DFT results

When BaCaMn2O6 in P-62c, No. 190 is calculated with r2SCAN+U, the largest atomic moment is 2.54 μB, the magnetisation is 0.00 T and the lead of parallel spins over the best other order is -62 meV per magnetic atom.

We ran rVV10 on YPI in P21/c and found that its volume is 31.3 Å³/atom.

When SrSi2 in P6/mmm, No. 191 is calculated with r2SCAN meta-GGA, the density is 3.50 g/cm³, the energy above competing phases is 65 meV/atom, the cohesive energy is 4.07 eV/atom and the states at Fermi level is 0.58 per eV per atom. As measured, SrSi2 (phase not stated) has a density of 3.35 g/cm³ (cubic).

When Gd3CTeBr2 in I4122, No. 98 is calculated with a test of r2SCAN+rVV10's magnetic order (no splitting calculated), the mean altermagnetic splitting in HSE06 is 0.000 eV.